DFT results

At the PET-OMat-S (machine-learned potential) level, Al4B2N4AsP [Cm] shows a frequency of the lowest Γ-point optical mode (negative values denote imaginary frequencies) of 149.2 cm^-1.

According to PET-OMat-S (machine-learned potential), beta-USi2 [P6/mmm] has a frequency of the lowest Γ-point optical mode (negative values denote imaginary frequencies) of 168.4 cm^-1.